compound & system & method & remark & ¹⁷O QCC (C_Q) [MHz] \\
\hline
a-In–Ga–Zn–O with cation ratio In:Ga:Zn = 1:4:1 & O atom (bonded to 1 In, 1 Ga and 1 Zn; 2.52 Å from the defect) at an O vacancy holding two H (charge 0; as two H on metals; the missing O was bonded to 3 Ga; nearest metals Ga at 1.8 Å, Ga at 2.0 Å, Ga at 2.4 Å, Ga at 2.8 Å and Zn at 3.2 Å) & HSE06 on r2SCAN geometries & such values missed their lab check; a learned potential made the glass & 5.52 \\
amorphous indium-zinc oxide (1:1 In:Zn) & O atom (bonded to 3 In and 1 Zn; 2.62 Å from the defect) at interstitial H (charge -1; as H on metal; nearest metals Zn at 1.6 Å, Zn at 1.8 Å, In at 2.6 Å, In at 2.8 Å and Zn at 3.2 Å) & HSE06 on r2SCAN geometries & such values missed their lab check; a learned potential made the glass; usually not the lowest form at this charge; includes a lasting rearrangement of the glass & -2.10 \\